Relaxed structures from a DFT study of SiH3SiH2SiH2 adsorbed on Ru/Si-terminated CsCl-type RuSi(110) precovered with 14.4 Si per nm²

They can include metastable forms and reference structures, such as a clean host or a free molecule. Learned potentials proposed many of the starting structures, and made any amorphous part.

A slab (H7Ru32Si49), relaxed in rev-vdW-DF2 with the first 32 atoms held:
88
Lattice="10.1525 0 0 -3.3842 9.5719 0 0 0 27.5" pbc="T T F"
Ru 0.846 1.196 6
Si 3.384 1.196 6
Ru 5.922 1.196 6
Si 8.46 1.196 6
Si 0 3.59 6
Ru 2.538 3.59 6
Si 5.076 3.59 6
Ru 7.614 3.59 6
Ru -0.846 5.982 6
Si 1.692 5.982 6
Ru 4.23 5.982 6
Si 6.768 5.982 6
Si -1.692 8.375 6
Ru 0.846 8.375 6
Si 3.384 8.375 6
Ru 5.922 8.375 6
Si 0 0 8.072
Ru 2.538 0 8.072
Si 5.076 0 8.072
Ru 7.614 0 8.072
Ru -0.846 2.393 8.072
Si 1.692 2.393 8.072
Ru 4.23 2.393 8.072
Si 6.768 2.393 8.072
Si -1.692 4.786 8.072
Ru 0.846 4.786 8.072
Si 3.384 4.786 8.072
Ru 5.922 4.786 8.072
Ru -2.538 7.179 8.072
Si 0 7.179 8.072
Ru 2.538 7.179 8.072
Si 5.076 7.179 8.072
Ru 0.842 1.197 10.147
Si 3.411 1.234 10.123
Ru 2.537 3.595 10.137
Si 5.091 3.617 10.135
Ru 7.611 3.583 10.13
Ru -0.849 5.972 10.145
Ru 4.241 5.977 10.149
Si 6.806 6.023 10.142
Si -1.687 8.394 10.14
Ru 0.833 8.377 10.118
Ru 5.93 8.374 10.144
Si 8.44 1.143 10.185
Ru 5.915 1.192 10.154
Si -0.027 3.54 10.167
Si 1.667 5.932 10.155
Si 3.359 8.327 10.165
Si 6.725 2.433 12.136
Si -0.042 7.213 12.129
Ru 2.615 0.146 12.194
Ru 9.142 2.244 12.234
Si 1.7 2.377 12.172
Ru 4.29 2.538 12.23
Ru 0.743 4.608 12.219
Si -1.677 4.75 12.184
Si 3.407 4.814 12.227
Ru 6.02 4.921 12.214
Ru 2.366 7.034 12.184
Si 5.097 7.152 12.176
Ru 4.139 9.378 12.226
Si 1.716 9.532 12.17
Si 0.046 0.026 12.265
Ru -2.459 7.331 12.254
Si 3.939 0.917 14.252
Si 7.343 5.733 14.303
Si -0.875 8.463 14.31
Si 7.671 1.986 14.4
Si 6.001 3.748 14.417
Si -0.471 4.933 14.45
Si 3.183 6.035 14.443
Si 0.932 6.819 14.378
Si 4.527 7.994 14.442
Si 6.267 0.097 14.453
Si -0.236 1.203 14.521
Si 1.074 3.172 14.453
Si 3.605 3.404 14.514
Si 6.95 8.158 14.978
H 4.816 5.624 17.008
H -1.506 4.441 17.15
Si 6.94 7.965 17.343
H 6.855 2.876 17.622
H -1.812 8.007 17.883
H 6.189 9.127 17.932
Si 7.473 4.174 18.043
Si 5.919 5.94 17.975
H 5.294 6.065 19.332
H 7.988 4.023 19.439

A slab (H7Ru32Si49), relaxed in rev-vdW-DF2 with the first 32 atoms held:
88
Lattice="10.1525 0 0 -3.3842 9.5719 0 0 0 27.5" pbc="T T F"
Ru 0.846 1.196 6
Si 3.384 1.196 6
Ru 5.922 1.196 6
Si 8.46 1.196 6
Si 0 3.59 6
Ru 2.538 3.59 6
Si 5.076 3.59 6
Ru 7.614 3.59 6
Ru -0.846 5.982 6
Si 1.692 5.982 6
Ru 4.23 5.982 6
Si 6.768 5.982 6
Si -1.692 8.375 6
Ru 0.846 8.375 6
Si 3.384 8.375 6
Ru 5.922 8.375 6
Si 0 0 8.072
Ru 2.538 0 8.072
Si 5.076 0 8.072
Ru 7.614 0 8.072
Ru -0.846 2.393 8.072
Si 1.692 2.393 8.072
Ru 4.23 2.393 8.072
Si 6.768 2.393 8.072
Si -1.692 4.786 8.072
Ru 0.846 4.786 8.072
Si 3.384 4.786 8.072
Ru 5.922 4.786 8.072
Ru -2.538 7.179 8.072
Si 0 7.179 8.072
Ru 2.538 7.179 8.072
Si 5.076 7.179 8.072
Ru 0.836 1.198 10.142
Si -0.021 3.544 10.147
Ru 2.551 3.584 10.12
Si 5.094 3.621 10.142
Ru 7.606 3.581 10.121
Ru -0.856 5.972 10.147
Si 6.801 6.023 10.132
Si -1.666 8.41 10.135
Ru 0.84 8.363 10.126
Ru 5.922 8.374 10.123
Si 8.429 1.149 10.169
Si 3.402 1.222 10.167
Ru 5.905 1.191 10.163
Si 1.661 5.937 10.176
Ru 4.224 5.985 10.155
Si 3.363 8.33 10.166
Si 0.024 0.032 12.207
Ru 2.647 0.148 12.195
Ru 9.16 2.261 12.209
Si 1.705 2.367 12.184
Si 6.727 2.44 12.157
Ru 4.287 2.572 12.245
Ru 0.78 4.597 12.185
Si -1.645 4.741 12.176
Si 3.405 4.833 12.223
Ru 6.03 4.927 12.197
Ru 2.373 7.053 12.23
Si -0.053 7.21 12.186
Si 5.086 7.16 12.197
Ru -2.472 7.344 12.204
Ru 4.16 9.391 12.213
Si 1.729 9.513 12.184
Si 4.123 1.036 14.215
Si 7.525 5.87 14.265
Si 6.425 0.221 14.447
Si -0.125 1.366 14.438
Si 7.769 2.149 14.42
Si -0.323 5.095 14.403
Si 1.217 3.326 14.462
Si 3.732 3.571 14.511
Si 6.138 3.958 14.485
Si 3.229 6.171 14.457
Si 0.996 7.051 14.481
Si 4.679 8.097 14.501
Si -2.885 8.409 14.452
Si -0.543 8.832 15.128
H 1.785 2.582 17.168
H 5.82 9.259 17.163
Si -0.391 9.224 17.45
H 1.035 9.538 17.797
H 8.564 1.907 17.911
Si 1.593 1.426 18.105
Si 9.488 0.76 18.168
H -0.795 7.992 18.208
H 9.197 0.203 19.525
H 1.975 1.902 19.474

A slab (H7Ru32Si49), relaxed in rev-vdW-DF2 with the first 32 atoms held:
88
Lattice="10.1525 0 0 -3.3842 9.5719 0 0 0 27.5" pbc="T T F"
Ru 0.846 1.196 6
Si 3.384 1.196 6
Ru 5.922 1.196 6
Si 8.46 1.196 6
Si 0 3.59 6
Ru 2.538 3.59 6
Si 5.076 3.59 6
Ru 7.614 3.59 6
Ru -0.846 5.982 6
Si 1.692 5.982 6
Ru 4.23 5.982 6
Si 6.768 5.982 6
Si -1.692 8.375 6
Ru 0.846 8.375 6
Si 3.384 8.375 6
Ru 5.922 8.375 6
Si 0 0 8.072
Ru 2.538 0 8.072
Si 5.076 0 8.072
Ru 7.614 0 8.072
Ru -0.846 2.393 8.072
Si 1.692 2.393 8.072
Ru 4.23 2.393 8.072
Si 6.768 2.393 8.072
Si -1.692 4.786 8.072
Ru 0.846 4.786 8.072
Si 3.384 4.786 8.072
Ru 5.922 4.786 8.072
Ru -2.538 7.179 8.072
Si 0 7.179 8.072
Ru 2.538 7.179 8.072
Si 5.076 7.179 8.072
Ru 0.84 1.199 10.146
Si 3.411 1.235 10.122
Ru 5.912 1.195 10.148
Ru 2.537 3.595 10.133
Si 5.093 3.618 10.134
Ru 7.613 3.584 10.132
Ru 4.242 5.976 10.148
Si 6.805 6.021 10.146
Si -1.688 8.392 10.147
Ru 0.834 8.375 10.117
Ru 5.935 8.372 10.146
Si 8.438 1.144 10.184
Si -0.027 3.54 10.168
Si 1.665 5.93 10.157
Ru -0.855 5.976 10.153
Si 3.358 8.325 10.159
Si 6.723 2.428 12.139
Si -0.043 7.222 12.132
Ru 2.616 0.146 12.189
Ru 9.14 2.241 12.238
Si 1.703 2.377 12.172
Ru 4.289 2.54 12.222
Ru 0.747 4.603 12.218
Si -1.674 4.745 12.192
Si 3.409 4.814 12.229
Ru 6.019 4.919 12.216
Ru 2.369 7.031 12.183
Si 5.093 7.149 12.174
Ru 4.133 9.379 12.21
Si 1.717 9.531 12.161
Si 0.045 0.033 12.256
Ru -2.465 7.342 12.283
Si 3.952 0.925 14.239
Si 7.362 5.731 14.31
Si -0.851 8.484 14.325
Si 6.271 0.113 14.44
Si 7.672 2.004 14.408
Si 6.008 3.77 14.438
Si -0.457 4.936 14.448
Si 0.94 6.825 14.371
Si 4.517 8.006 14.43
Si -0.24 1.211 14.521
Si 1.084 3.172 14.459
Si 3.614 3.404 14.51
Si 3.186 6.038 14.45
Si 6.945 8.187 14.921
H -0.502 6.215 17.216
Si 6.91 7.84 17.265
H 1.503 8.994 17.252
H 2.911 0.807 17.506
H 5.904 6.767 17.568
H 6.455 9.095 17.959
Si -1.108 7.289 18.073
Si 0.266 9.206 18.067
H -1.19 6.749 19.468
H 0.674 9.543 19.465

A slab (H7Ru32Si49), relaxed in rev-vdW-DF2 with the first 32 atoms held:
88
Lattice="10.1525 0 0 -3.3842 9.5719 0 0 0 27.5" pbc="T T F"
Ru 0.846 1.196 6
Si 3.384 1.196 6
Ru 5.922 1.196 6
Si 8.46 1.196 6
Si 0 3.59 6
Ru 2.538 3.59 6
Si 5.076 3.59 6
Ru 7.614 3.59 6
Ru -0.846 5.982 6
Si 1.692 5.982 6
Ru 4.23 5.982 6
Si 6.768 5.982 6
Si -1.692 8.375 6
Ru 0.846 8.375 6
Si 3.384 8.375 6
Ru 5.922 8.375 6
Si 0 0 8.072
Ru 2.538 0 8.072
Si 5.076 0 8.072
Ru 7.614 0 8.072
Ru -0.846 2.393 8.072
Si 1.692 2.393 8.072
Ru 4.23 2.393 8.072
Si 6.768 2.393 8.072
Si -1.692 4.786 8.072
Ru 0.846 4.786 8.072
Si 3.384 4.786 8.072
Ru 5.922 4.786 8.072
Ru -2.538 7.179 8.072
Si 0 7.179 8.072
Ru 2.538 7.179 8.072
Si 5.076 7.179 8.072
Si 3.417 1.237 10.134
Ru 5.912 1.186 10.149
Ru 2.541 3.588 10.123
Si 5.101 3.623 10.136
Ru 7.606 3.578 10.125
Ru 4.219 5.985 10.144
Si 3.363 8.329 10.148
Si -1.673 8.408 10.139
Ru 0.838 8.367 10.121
Ru 5.933 8.371 10.12
Si 8.428 1.15 10.174
Ru 0.841 1.198 10.153
Si -0.021 3.543 10.164
Si 1.661 5.935 10.17
Ru -0.862 5.976 10.163
Si 6.786 6.008 10.166
Si 0.021 0.047 12.219
Ru 2.646 0.138 12.197
Ru 9.141 2.265 12.223
Si 1.702 2.37 12.193
Si 6.715 2.424 12.188
Ru 4.296 2.559 12.21
Ru 0.779 4.601 12.211
Si -1.653 4.724 12.178
Si 3.409 4.819 12.21
Ru 6.03 4.934 12.196
Ru 2.39 7.046 12.215
Si -0.042 7.226 12.158
Si 5.089 7.153 12.189
Ru -2.484 7.359 12.239
Ru 4.165 9.381 12.188
Si 1.739 9.525 12.177
Si 7.513 5.828 14.197
Si 4.147 1.089 14.27
Si 6.45 0.316 14.403
Si -0.152 1.386 14.445
Si -0.345 5.002 14.436
Si 3.254 6.154 14.445
Si 0.994 6.934 14.427
Si 7.769 2.27 14.48
Si 1.299 3.309 14.495
Si 3.89 3.632 14.459
Si 4.601 8.111 14.471
Si 7.122 8.368 14.506
Si -0.624 8.754 14.493
Si 6.24 4.058 15.125
H -1.231 6.396 17.178
H -0.547 2.436 17.351
Si 6.328 4.564 17.43
H 5.299 5.632 17.675
H 1.223 4.017 17.86
Si -1.708 5.33 18.118
Si -0.151 3.567 18.245
H 5.937 3.368 18.251
H -1.811 5.957 19.476
H -0.112 3.056 19.65

A slab (H7Ru32Si49), relaxed in rev-vdW-DF2 with the first 32 atoms held:
88
Lattice="10.1525 0 0 -3.3842 9.5719 0 0 0 27.5" pbc="T T F"
Ru 0.846 1.196 6
Si 3.384 1.196 6
Ru 5.922 1.196 6
Si 8.46 1.196 6
Si 0 3.59 6
Ru 2.538 3.59 6
Si 5.076 3.59 6
Ru 7.614 3.59 6
Ru -0.846 5.982 6
Si 1.692 5.982 6
Ru 4.23 5.982 6
Si 6.768 5.982 6
Si -1.692 8.375 6
Ru 0.846 8.375 6
Si 3.384 8.375 6
Ru 5.922 8.375 6
Si 0 0 8.072
Ru 2.538 0 8.072
Si 5.076 0 8.072
Ru 7.614 0 8.072
Ru -0.846 2.393 8.072
Si 1.692 2.393 8.072
Ru 4.23 2.393 8.072
Si 6.768 2.393 8.072
Si -1.692 4.786 8.072
Ru 0.846 4.786 8.072
Si 3.384 4.786 8.072
Ru 5.922 4.786 8.072
Ru -2.538 7.179 8.072
Si 0 7.179 8.072
Ru 2.538 7.179 8.072
Si 5.076 7.179 8.072
Ru 0.842 1.182 10.147
Si 3.357 1.167 10.136
Si 5.041 3.548 10.119
Si 0.036 3.628 10.145
Ru 2.531 3.584 10.138
Ru 7.605 3.607 10.125
Si 6.75 5.968 10.134
Si -1.712 8.336 10.14
Ru 0.843 8.381 10.126
Ru 5.915 1.205 10.161
Si 8.496 1.221 10.155
Ru -0.852 6.001 10.16
Si 1.732 6.027 10.159
Ru 4.239 5.969 10.155
Si 3.422 8.414 10.175
Ru 5.926 8.357 10.163
Si 6.859 2.37 12.124
Si -1.674 4.797 12.11
Si 4.995 0.029 12.151
Ru 7.764 0.142 12.237
Si 1.662 2.369 12.16
Ru -0.76 2.588 12.199
Ru 5.791 4.604 12.231
Si 3.398 4.819 12.183
Ru 0.983 4.941 12.22
Si 0.048 7.178 12.19
Ru 2.61 7.378 12.209
Ru -0.938 9.432 12.222
Si -3.35 9.55 12.18
Ru 4.094 2.288 12.254
Ru 7.464 6.987 12.315
Si 5.045 7.131 12.273
Si 5.495 3.082 14.16
Si 7.021 5.166 14.242
Si 0.387 2.096 14.403
Si 2.829 2.472 14.446
Si -1.069 3.953 14.415
Si -1.273 7.817 14.369
Si 2.358 8.814 14.394
Si 3.49 0.133 14.494
Si 9.162 0.209 14.45
Si 7.041 1.189 14.469
Si 2.406 5.007 14.477
Si 0.244 5.898 14.463
Si 3.806 6.927 14.483
Si 6.474 7.437 14.643
Si 5.216 3.495 16.493
H 4.426 4.739 16.779
H 6.613 3.721 17.004
H 4.853 0.404 17.245
H 1.408 0.531 17.182
H 1.396 2.942 17.47
Si 4.344 1.712 17.773
Si 1.995 1.663 17.964
H 4.926 1.889 19.146
H 1.617 1.494 19.401
